Calculations on Pt3Sc2Ca (P4/mmm) (-1.5% axial strain in the [001] direction) with r²SCAN yield a density of electronic states g(E) within roughly 0.2 eV on either side of the Fermi level of 0.527 states/eV per atom, a strain energy per atom of 1.164 meV atom⁻¹ and a σ (uniaxial, tension positive) of -1.655 GPa. Calculations on BaTiO3 (Pm-3m) (at 12 GPa) with PET-OMat-S (machine-learned potential) yield a bulk modulus B0 of 211 GPa. In experiments on BaTiO3 (cubic perovskite, Pm-3m) at ambient pressure, the bulk modulus is 200 GPa. Calculations on CoLaGe (P4/nmm) with r²SCAN (remark: doubtful: it relaxed to a cell whose proportions differ from the given one's by over 8%) yield a formation enthalpy of -0.6 eV per atom. Calculations on Co3PtNi2 (P2/m) with GGA-PBEsol yield a calculated band gap Eg of 0.0 eV. Calculations on ordered In0.25Al0.75S (P63mc) ((0001) plane strained biaxially by +1%) with HSE06+D3 yield a calculated Eg (direct) of 3.051 eV, a strain energy per atom of 1.783 meV atom⁻¹ and an average in-plane stress (σxx + σyy)/2 (tensile > 0) of 1.239 GPa. With mTASK, we obtain for a sheet of Ge2Bi2Se5 an IP of 5.4 eV. Calculations on Pt6IrFe (I4/mmm) with PET-OMat-S (machine-learned potential) yield an elastic stiffness coefficient c44 of 91.04 GPa, a Voigt-Reuss-Hill Poisson ratio ν_VRH of 0.292, a longitudinal sound velocity vl (polycrystalline) of 3.773 km s⁻¹, a S-wave velocity of the polycrystalline material of 2.045 km s⁻¹ and a Debye temperature from elastic constants of 275.0 K. Calculations on Ga4B3N7 (R3) with GGA-PBEsol yield an average volume per atom of 9 Å³ per atom. With r²SCAN, we obtain for orthorhombic AlYO3 ((100) plane strained biaxially by +1%) a longest O–neighbour distance in the first coordination sphere of 1.917 angstrom and a lattice strain perpendicular to the (100) planes of -0.817 %. With LDA, we obtain for Cd2Ag3AsO6 (C2/m) (remark: doubtful: the gap is so narrow that the bands may be crossed or inverted) a calculated band gap Eg of 0.0 eV. With PET-OMat-S (machine-learned potential), we obtain for NiRuFe8 (P3m1) (remark: without LO-TO splitting) a maximum zone-center phonon frequency (no LO-TO splitting) of 293 cm-1. Calculations on Co2Ru2NbTi (Imm2) with MACE-MPA-0 (machine-learned potential) yield an average volume per atom of 14 Å³ per atom. Calculations on U (Im-3m) with r²SCAN yield a calculated band gap Eg of 0.0 eV. In experiments on U (Im-3m), the band gap is 0 eV (γ (bcc), a metal, no gap). Calculations on Ti2LaNaO6 (P4/mmm) with HSEsol yield a calculated Eg (direct) of 3.572 eV. With GGA-PBEsol, we obtain for ordered Mg0.4Zn0.6Se (Imm2) a me* of 0.13 mₑ. Calculations on MoVSiGe3 (Cm) with LDA yield a density of electronic states g(E) within roughly 0.4 eV on either side of the Fermi level of 0.362 states/eV per atom. With r²SCAN, we obtain for Ag7W (I4/mmm) (remark: doubtful: it includes the strain energy of another functional's geometry) a formation enthalpy of 0.5 eV per atom. Calculations on PdCuAsO (P4/nmm) (+1.5% biaxial strain in the (001) plane) with r²SCAN yield a density of electronic states g(E) within roughly 0.2 eV on either side of the Fermi level of 0.521 states/eV per atom and an average in-plane stress (σxx + σyy)/2 (tensile > 0) of 3.200 GPa. With PET-OMat-S (machine-learned potential), we obtain for Pt3Co3ReMn2V3 (P-1) an average volume per atom of 13 Å³ per atom. Calculations on Al3InBN5 (Cm) with vdW-DF yield a calculated band gap Eg of 2.6 eV. With PET-MAD-S 1.6 (machine-learned potential), we obtain for BeRb4AsP (P1) an average volume per atom of 37 Å³ per atom. Calculations on Nb3W2Mo4 (P-3m1) with LDA (VWN) (remark: doubtful) yield a density of electronic states g(E) within roughly 0.2 eV on either side of the Fermi level of 0.533 states/eV per atom. With r²SCAN, we obtain for Zn3Hg2S4Se (I-4m2) a calculated band gap Eg of 1.0 eV. With GGA-PBEsol, we obtain for SrB2MnO6 (R-3) (up-up-down magnetic order) an average nearest-neighbor distance ⟨dNN⟩ of 1.546 angstrom. Calculations on U3Fe2NiAl3 (P-62m) with GGA-PBEsol (remark: doubtful) yield a ρ of 11.10 g/cm3, an average nearest-neighbor distance ⟨dNN⟩ of 2.591 angstrom, a lattice parameter along the a axis of 6.541 angstrom, a unit-cell edge length c of 3.899 angstrom and an avg. NN distance at the Fe site (9 neighbors) of 2.689 angstrom. Calculations on Al3Au2PtZr2Hf (Amm2) ((001) plane strained biaxially by -4.5%) with optB88-vdW yield a calculated band gap Eg of 0.0 eV. With PBEsol+DMFT, we obtain for MoCo3 (I4/mmm) (on the lattice of MoPt3) a long-time d-shell moment in the paramagnet (maximum over sites) of 1.068 μ_B, a largest instantaneous d-shell moment m_inst of 1.924 μ_B and a quasiparticle mass enhancement of 2.896. With r²SCAN, we obtain for Cd2Ca3AsP3 (Cm) an average volume per atom of 23 Å³ per atom. Calculations on YLuSi2 (Amm2) with GGA-PBEsol yield a S-wave velocity of the polycrystalline material of 3.254 km s⁻¹ and a Debye temperature from elastic constants of 393.3 K. With SevenNet-0 (machine-learned potential), we obtain for AuRhO2 (P63/mmc) a formation enthalpy of -0.5 eV per atom. Calculations on Pd3Ni2Ir4 (Immm) with r²SCAN yield an average volume per atom of 14 Å³ per atom. With HSE, we obtain for MnScNS (P4/mmm) a density of electronic states g(E) within roughly 0.2 eV on either side of the Fermi level of 0.087 states/eV per atom, a spin polarization near EF of 14.80 % and a maximum local spin moment of 4.384 μ_B.